| Crystal | Space group | System | Method | O offset from the closest perfect-lattice Os site [angstrom] |
|---|---|---|---|---|
| Os2Al3 | I4/mmm | O at a vacancy of Os near Os on Al's site, replacing one 4e Al atom | DFT (r2SCAN) | 1.31 |